LaLuTa₂O₈ (space group P2) by BLYP => mh* (harmonic average over directions) 3.362 mₑ, E_mix (ref. LuTaO₄ and LaTaO₄, both P2/c) 20.24 meV/atom